Formula  Case  Theory  Remark  Defect-pair binding energy with a neighbouring V_Ru (positive: attractive, negative: repulsive) [eV]
Pd on Ru's site in amorphous Ru46W28N26  mean over sites  RPBE on r2SCAN geometries  not checked against measurements; a learned potential made the glass; only 1 site gave a value; sites were chosen for an easy hop of the host's atom  0.34
Ru-site Mg in amorphous Ru50Zr50  mean across local environments, one per site  RPBE on r2SCAN geometries  not checked against measurements; a learned potential made the glass; some hops differ from the host atom's; sites were chosen for an easy hop of the host's atom  -0.10